Computed values

interstitial Zr in amorphous Ru72B28 (starting positions at the largest voids, after relaxation, mean over sites) was studied in r2SCAN meta-GGA (remark: a learned potential made the glass), where its Bader charge of Zr at the transition state of the easiest hop equals 1.69 e, its Bader volume of Zr at the saddle point of the lowest-barrier hop equals 12.0 Å³, its Zr magmom at the transition state of the easiest hop equals 0 μ_B and its nearest-neighbor distance of Zr at the saddle point of the lowest-barrier hop equals 2.45 Å.

Within r2SCAN meta-GGA, a Zr atom (bonded to 4 O at 1.99 to 2.34 Å and 1 N at 2.11 Å; bonded to the added N; 2.3 Å into the orthorhombic Hf0.5Zr0.5O2 from the electrode's outer plane that the polarization points away from) at N on O's site (1.8 Å into the orthorhombic Hf0.5Zr0.5O2 from the electrode's outer plane that the polarization points away from) in a stack of orthorhombic Hf0.5Zr0.5O2 film between (001)-oriented tungsten electrodes (remark: one small model of the interface) is found to have a Bader atomic charge QB(Zr) in the electronic ground state of 2.47 e and an electron gain Δn at the core-hole site (bands within ~1 eV of EF) of 0.77.

Within r2SCAN on r2SCAN+rVV10 geometries, a Zr atom (in C4H13N2OZr; bonded to O and 2 N, and to 2 O of the surface) of the adsorbed product of the step O-Zr(NMe2)3* + H2O → O-Zr(NMe2)2(OH)* + HNMe2 (earlier: Zr(NMe2)4 binds at O-H and loses NMe2 as HNMe2) on hydroxyl-covered monoclinic HfO2(-111) with OH densities of 2.3 nm⁻² (terminal) and 2.3 nm⁻² (bridging) (θ = 0.76 nm⁻²) (remark: the product may have lower forms) is found to have a Bader effective charge of zirconium in the ground state of 2.50 e, a final-state partial charge on Zr from Bader analysis, including the charge of the core hole of 2.49 e and an increase in the adsorbate's Bader electron population with the core hole (an overestimate of the charge transfer) of 0.43.

The Ga–Hf complex (Ga_Zr–Hf_Zr) in monoclinic zirconium oxide (charge state -1) was studied in r2SCAN meta-GGA, where its Bader charge of one Zr atom 4.6 Å from the defect center equals 2.66 e and its Bader charge of one Zr atom 5.2 Å from the defect center equals 2.66 e.